Calculated properties

Mo (space group Im-3m, No. 229), ordered Rh-for-Mo substitution (1 per 16 Mo sites), uncharged Mo<sub>15</sub>Rh ordered cell, symmetry Pm-3m, pulled along [100] under uniaxial stress by r2SCAN meta-GGA => true stress at 12.5% elongation 25.0 GPa, true stress at 13.8% elongation 24.3 GPa, true stress at 15% elongation 23.6 GPa
rutile SnO<sub>2</sub> (space group P4<sub>2</sub>/mnm, No. 136), carbon-on-oxygen substitution, charge +3, spin 1/2, about C1 symmetry, nucleus: Sn with 6 O at 1.98 to 2.29 Å, 3.16 Å from the atom with the most spin by r2SCAN on HSE06 geometries (remark: this charge is never the stable one; a lower, rearranged state exists) => Voronoi spin population of the atom 0.005 electrons
diffusion of the interstitial O along the coincidence interface of Si-terminated NiSi2(111) with Si-terminated 3C-SiC(111), matched at 9:13 surface cells, rotated by 13.9°, SiC strained by 2.9% and 2.9% by r2SCAN meta-GGA (remark: this method missed its lab check; an idealized interface) => segregation energy referenced to the identical defect in bulk NiSi<sub>2</sub> (negative values favor segregation) -2.30 eV
surface reaction (CH3)2NNH2* → N(CH3)2* + NH2* on the (0001) facet of Ru precovered with 1.9 1,3-CHD nm⁻², 1.59 nm² cell, chd: 1,3-cyclohexadiene by RPBE//rev-vdW-DF2 (remark: any barrier to entering the layer is left out) => E<sub>a</sub>,app (from the gas-phase reactant) 0.50 eV
amorphous In-Ga-Zn oxide (In:Ga:Zn = 2:1:3), In atom (bonded to 6 O at 2.08 to 2.48 Å), defect-free, quenched sample 6 by r2SCAN meta-GGA (remark: such values missed their lab check, which had only other elements; a learned potential made the glass) => quadrupole coupling constant C_Q of ¹¹⁵In -206 MHz, electric field gradient asymmetry parameter 0.82
CH<sub>3</sub>N(CH<sub>3</sub>)CH<sub>2</sub>C(CH<sub>3</sub>)O on dmap-precovered Al/Ni-terminated NiAl(110) (2.4 dmap/nm²), 1.64 nm² cell, dmap: 1-dimethylamino-2-propoxide by optB88-vdW//rev-vdW-DF2 (remark: the same calculation in rev-vdW-DF2 missed its lab check on clean surfaces; the layer has a lower arrangement that the search missed) => adsorption energy (negative values indicate binding) -0.72 eV
Q³ α-cristobalite SiO<sub>2</sub>(101) surface (4.9 SiOH nm⁻²), band of the symmetric N-C stretch of CH3 bonded to N (the lower in wavenumber of 2 such; one mode per cell) at the reacting site after the step Al-O-H* + Hf(NMe2)4 → Al-O-Hf(NMe2)3* + HNMe2 (earlier: AlMe3 monomer binds at O-H and loses Me as CH4, then H2O replaces the grafted group's Me with OH, releasing CH4 (twice)), 1.6 nm² per periodic cell by r2SCAN+rVV10 (remark: not checked against measurements; the product may have lower forms) => IR band intensity per simulation cell (electric field along the surface normal) 5.4 km/mol
gaseous LuCl2, name: lutetium dichloride by binary-encounter-Bethe (BEB) theory on G0W0 levels//ωB97X-D3(BJ) (remark: not checked against measurements) => maximum total electron ionization cross section σ<sub>max</sub> 11.6 Å², peak position of the electron-impact ionization cross section 70 eV
wurtzite AlN (space group P63mc), Be on Al's site next to Si on Al's site, charge +1, spin 1/2, about Cs symmetry, nucleus: Al with 4 N at 1.87 to 1.89 Å, 1.89 Å from the atom with the most spin by PBEsol on HSE06 geometries => ²⁷Al quadrupolar coupling constant 3.99 MHz, Voronoi spin population of the atom 0.002 electrons
SiF<sub>3</sub> adsorbate on RuSi(110) in the CsCl structure, terminated by both Ru and Si, carrying 12.3 preadsorbed F per nm², slab cell with a surface area of 0.97 nm² by r2SCAN+rVV10//rev-vdW-DF2 (remark: the same calculation in rev-vdW-DF2 missed its lab check on clean surfaces; the surface itself rearranges; the layer rearranges into a lower form than its reference; an adsorbed state may be short-lived; the layer has a lower arrangement that the search missed; may include a further rebuilding of the surface) => formation energy relative to HF(g), SiH<sub>4</sub>(g) and H<sub>2</sub>(g) -4.58 eV
bixbyite In<sub>2</sub>O<sub>3</sub>, complex formed by a nitrogen-on-oxygen substitution and a zinc-on-indium substitution, +1 charge state, spin-1/2, at the In site with 6 O neighbors at an average distance of 2.19 Å, near-C1 symmetry by DD-PBE0 on HSE06 geometries => spin population summed over all In atoms 0.00 electrons, spin population summed over all N atoms 0.67 electrons, spin population summed over all O atoms 0.32 electrons, spin population summed over all Zn atoms 0.01 electrons
ordered Hf<sub>0.5</sub>Zr<sub>0.5</sub>O<sub>2</sub> (space group Pc, No. 7), complex formed by a fluorine-on-oxygen substitution and a lanthanum-on-zirconium substitution, polar orthorhombic phase, Hf and Zr in alternate (001) planes, charge -1, spin 1/2, on the O site with 1 Hf and 2 Zr at a mean 2.11 Å, about C1 symmetry, nucleus: Hf with 7 O at 2.06 to 2.23 Å, 3.38 Å from the atom with the most spin by HSE06 hybrid DFT (remark: hardly checked against measurements for such a metal; this charge is never the stable one; the isotropic part lacks core polarization) => ¹⁷⁷Hf principal hyperfine coupling constant (smallest in magnitude) 23.6 MHz, hafnium-177 hyperfine interaction tensor eigenvalue with the middle absolute value 25.9 MHz, principal component of A(¹⁷⁷Hf) with the largest absolute value 26.3 MHz
AlN (P63mc) at a doping level of 3.0×10²¹ cm⁻³ (6.25% substitution of Al by Si), neutral dopant in a 3m configuration, repeated periodically, cell clamped at the dopant-free r2SCAN lattice, SO coupling ignored by LAK on r2SCAN geometries (remark: not checked against measurements; another form is close in energy, and other methods may prefer it; its carriers are neither clearly free nor bound; the conduction band edge is ill-defined) => doping-induced shift of the lowest level of the split conduction band edge -0.848 eV, lowest-sublevel spectral weight of the split conduction band minimum (CBM) 35 %, change in energy on doping of the second-lowest level arising from the conduction band edge splitting 0.130 eV, spectral weight of the second-lowest level formed by splitting of the conduction band edge E<sub>c</sub> 59 %
amorphous indium gallium zinc oxide with an atomic ratio of In:Ga:Zn = 1:4:1, O atom (bonded to 1 In and 2 Ga at 1.85 to 2.04 Å), defect-free, melt-quenched sample 3 by r2SCAN meta-GGA (remark: such values missed their lab check; a learned potential made the glass) => oxygen-17 quadrupolar coupling C_Q 5.64 MHz, electric field gradient asymmetry parameter 0.46
bare W(110) surface, band of the bend of CH bonded to two C and two W (mixed with the bend of CH bonded to two C and W; the highest in wavenumber of 5 such; 2 modes per cell) at the reacting site after the step RuCp2 → Ru(C5H5)* + C5H5*, 1.1 nm² per periodic cell by rev-vdW-DF2 (remark: such values missed their lab check in r2SCAN+rVV10; the product may have lower forms) => intensity-weighted mean harmonic frequency 1267 cm-1
reaction Ni(EtCp)2* → Ni(EtCp)* + (EtCp)* on Ni(111) by optB88-vdW//rev-vdW-DF2 (remark: the same calculation in rev-vdW-DF2 missed its lab check; only an estimate, as no saddle converged) => barrier height from the adsorbed reactant to the transition state 0.60 eV, E<sub>a</sub>,app (from the gas-phase reactant) -1.41 eV